Simulation summary

Q: What does r2SCAN give for CaAg2SnSe4 in Imma?
A: The distance between the nearest tin and selenium atoms is 2.76 Å, the distance between the nearest silver and selenium atoms is 2.78 Å and the distance between the nearest calcium and selenium atoms is 2.90 Å.

Task: estimate the r2SCAN result for tetragonal Hf₅Co₄Pd in P4/mmm, no. 123.
Answer: distance between the nearest hafnium and cobalt atoms 2.74 Å and distance between the nearest hafnium and palladium atoms 2.87 Å